At the r²SCAN level, tetragonal TiNb2Ge (space group P4_2/mmc) shows a net magnetic moment μ of 0.19 Bohr magnetons per atom.
According to r²SCAN, rhombohedral SrNi2Si (space group R-3m) has a formation energy from the elements of -0.49 eV atom⁻¹.